formula; system; functional; mean distance from F to 2 Si neighbours (for the defect's F, 96-site cell, one k-point) [Å]
4H-SiC; F–vacancy defect pair (F(C)–V(C)), 4H polytype, charge +2, C1 symmetry; HSE06 at r2SCAN's lattice; 1.907